Computed values

Compound	Space group	Functional	Result
K2WTcO6	Fm-3m	r2SCAN	ΔEf -2.1 eV per atom
KBiTe2	R-3m	HSE06	theoretical E_gap 1.6 eV